Q: What does HSE06 on r2SCAN geometries give for rutile GeO2 (P42/mnm) with W on 6.25% of the Ge sites (2.2×10²¹ cm⁻³) (periodic array of neutral dopants, at the undoped r2SCAN lattice, site symmetry mmm, no spin-orbit coupling) (remark: not checked against measurements)?
A: The theoretical intrinsic band gap of the host material is 3.719 eV.